First-principles data

HSE06 on r²SCAN geometries gives a Ga atom (bonded to 4 O; 3.98 Å from the defect) at an O vacancy holding one H (charge -1; as H on metal; the missing O was bonded to 2 In and 2 Zn; nearest metals In at 1.7 Å, Zn at 1.8 Å, In at 2.1 Å, Zn at 2.3 Å and Ga at 3.4 Å) in InGaZnO4 (amorphous, low density, 5.24 g/cm³) (remark: such values missed their lab check; a learned potential made the glass; it may ionize in a larger cell; metals trap two of the electrons, and in HSE06 such forms are almost never as stable as charge +1) a quadrupole coupling C_Q of ⁷¹Ga of 5.8 MHz. r²SCAN on r²SCAN+rVV10 geometries predicts that a surface O atom (bonded to 2 Ta, and to Ti of the adsorbate; 2.6 Å below the adsorbate-free surface's top heavy atom) beside the adsorbed product of the step O-H* + Ti(NMe2)4 → O-Ti(NMe2)3* + HNMe2 on amorphous Ta2O5 with 4.7 OH per nm² (coverage 0.79 per nm²) (remark: one small patch, and a learned potential made the glass; the surface is metastable, as it has a lower form; the product may have lower forms) has a Bader charge of O (ground state) of -1.17 e and a Bader charge of O (with the core hole, counting its charge) of -0.72 e. r²SCAN gives an O atom (bonded to 1 In and 2 Ga; 2.45 Å from the defect) at interstitial H (charge -1; as H on metal; nearest metals Zn at 1.8 Å, In at 1.8 Å, Ga at 2.3 Å, Zn at 2.6 Å and In at 3.5 Å) in amorphous In-Ga-Zn oxide (In:Ga:Zn = 3:1:2) (remark: such values missed their lab check; a learned potential made the glass; usually not the lowest form at this charge) a quadrupole coupling C_Q of ¹⁷O of 5.34 MHz and a field-gradient asymmetry η of 0.54. rev-vdW-DF2//r²SCAN+rVV10 predicts that the etch step (*O)3SiF + Cl2(g) → (*O)2SiClF + *OCl (Cl2 breaking the Si-O back bond) on amorphous SiO2 with 4.1 OH per nm² (at the Si that starts bonded to F at 1.58, O at 1.60, O at 1.61 and O at 1.63 Å, whose 1.63 Å bond breaks, 1.45 nm² cell) (remark: r2SCAN+rVV10 missed its lab check on barriers; a lower path may exist; one patch of a glass that a learned potential made; one site of one small amorphous model; the reference surface relaxed to a lower form; the surface is metastable, as it has a lower form) has an activation barrier (from the adsorbed state) of 2.99 eV, a transition-state energy (relative to the separated reactants) of 2.58 eV, a reverse barrier of 2.00 eV and an overall barrier (largest rise from any state to a later one) of 2.99 eV. r²SCAN predicts that Si_Ni-V_Ni pair in NiSi (Pnma) (remark: this method missed its lab check on diffusion in compounds) has an effective formation energy (stoichiometric crystal at 300 °C) of 3.51 eV. HSE06-D3(BJ)//r²SCAN+rVV10 with a CCSD(T) cluster correction predicts that the reaction Cl* + H* → HCl(g) (recombinative desorption) at the two atoms of one dimer (Si-Cl and Si-H) on otherwise H-covered Si(001) with a (2×1) reconstruction (surface supercell of 2.36 nm²) (remark: r2SCAN+rVV10 missed its lab check on barriers; no saddle was found) has an activation barrier of 2.99 eV. r²SCAN+rVV10 predicts that an unsupported 6-cation-layer HfO2 (010) slab cleaved from the monoclinic P21/c phase (each face losing 1 O per 26 Å² and gaining 2 Cl for every O lost) (remark: not checked against measurements) has a mean bond length of O bound to 3 cations (at the surface) of 2.06 Å, a mean Bader charge of O bound to 3 cations (at the surface) of -1.31 e, a mean bond length of O bound to 4 cations (at the surface) of 2.21 Å and a mean Bader charge of O bound to 4 cations (at the surface) of -1.35 e. rev-vdW-DF2 gives the dissociation step *W(CH3)3(CH) → *W(CH3)2(CH) + *CH3 on the (110) facet of W (remark: this method puts whole depositions too far uphill) a reaction energy (each species adsorbed separately) of -0.74 eV. HSE gives La on Zr's site in monoclinic ZrO2 (P21/c) (charge +1, spin 1, about C1 symmetry, nucleus: Zr with 7 O at 2.03 to 2.45 Å, 2.06 Å from the atom with the most spin) (remark: a lower, rearranged state exists) a quadrupole coupling eQVzz/h of ⁹¹Zr of 28.9 MHz, a field-gradient asymmetry η of 0.42, a net spin on the atom (in its Voronoi cell) of -0.016 electrons, a net s spin on the atom (in its PAW sphere) of -0.003 electrons, a net p spin on the atom (in its PAW sphere) of -0.001 electrons and a net d spin on the atom (in its PAW sphere) of -0.011 electrons. harmonic transition-state theory on r²SCAN+rVV10//rev-vdW-DF2 predicts that bond cleavage in Ta(NH3)Br5* yielding Ta(NH3)Br4* + Br* on ε-TaN(10-11) terminated by N atoms (remark: the same calculation in rev-vdW-DF2 missed its lab check on barriers; the saddle is mainly another motion than the bond's breaking) has a log10 of the forward rate constant in s⁻¹ (200 °C) of 12.4, a log10 of the forward rate constant in s⁻¹ (300 °C) of 12.3, a log10 of the forward rate constant in s⁻¹ (400 °C) of 12.3 and a log10 of the backward rate constant in s⁻¹ (300 °C, per site at unit coverages) of -20.0. HSE predicts that an O atom (bonded to 1 H at 0.96 Å and 2 Al at 1.81 to 1.87 Å; bonded to the added H; 3.6 Å into the amorphous Al2O3 from the interface) at interstitial H (charge +1; 4.2 Å into the amorphous Al2O3 from the interface) in a stack of amorphous Al2O3 film on bixbyite-phase In2O3(001) (remark: one small model of the interface; includes a wider rearrangement of the stack) has an intrinsic-atomic-orbital (IAO) charge of O (ground state) of -0.76 e. r²SCAN+rVV10 predicts that a Cl atom (bonded to Ru of the surface; one of 3 alike) of reacted SnCl4 (split into Cl3Sn (on O and Ru) and Cl (on Ru)) on O(2×2)/Ru(0001) surface with hcp-site O at 1/4 ML coverage (at a coverage of 0.99/nm²) (remark: other products may be lower) has a bond length Cl-Ru (to the surface) of 2.46 Å and a height above the adsorbate-free surface's top heavy atom of 1.3 Å. HSE predicts that a N-on-Si antisite defect in β-Si3N4 (charge +2, spin 1/2, about Cs symmetry, nucleus: N with 3 N at 1.33 to 1.35 Å, part of the defect, 2.58 Å from the atom with the most spin) has an isotropic ¹⁴N hyperfine coupling a of -0.15 MHz, an axial ¹⁴N hyperfine coupling b (A∥ = a + 2b) of 0.21 MHz, a quadrupole coupling eQVzz/h of ¹⁴N of -0.59 MHz, a field-gradient asymmetry η of 0.00 and a net spin on the atom (in its Voronoi cell) of -0.001 electrons. detailed balance with unit sticking on r²SCAN+rVV10//rev-vdW-DF2 predicts that SiCl(CH3)3/Mo(110) (remark: the same calculation in rev-vdW-DF2 missed its lab check on binding energies) has a log10 of the desorption rate constant in s⁻¹ (200 °C) of 8.0, a log10 of the desorption rate constant in s⁻¹ (300 °C) of 9.3 and a log10 of the desorption rate constant in s⁻¹ (400 °C) of 10.2. HSE06 (partly with r²SCAN force constants) + T-matrix and Boltzmann transport gives As incorporated on the O sublattice in α-Al2O3 (q = -1, defect density 1×10²⁰ cm⁻³, without phonon-carrier scattering, orientational average) (remark: the same calculation in r2SCAN missed its lab check on dopants that give free carriers) a lattice thermal conductivity at 300 K (with only the defect's mass change) of 31.4 W/(m K). rev-vdW-DF2//r²SCAN+rVV10 gives the reaction Cl* + H* → HCl(g) (recombinative desorption) at the two atoms of one dimer (Ge-Cl and Ge-H) on otherwise clean Si(001)-2×1, with its top three layers of Ge (surface supercell of 2.36 nm²) (remark: r2SCAN+rVV10 missed its lab check on barriers) an activation barrier of 1.59 eV and a reverse barrier (from the adsorbed products) of 0.06 eV. r²SCAN-D4//ωB97X-D3(BJ) gives gaseous n-C3F7OCH3 (name: heptafluoropropyl methyl ether) (remark: not checked against measurements) an adiabatic ionization energy (the cation is in loosely held pieces) of 10.68 eV, an adiabatic electron affinity (the anion is in loosely held pieces) of 1.01 eV and an anion vertical detachment energy (the anion is in loosely held pieces) of 4.71 eV. r²SCAN predicts that an added Ru atom in a-HfSiO4 (q = +4, EF = Eg/2 above the VBM, average of the lowest-energy sites of all cells) (remark: not checked against measurements; a learned potential made the glass) has a solution energy (against bulk Ru) of 6.23 eV and a solution energy (against a free Ru atom) of -0.04 eV.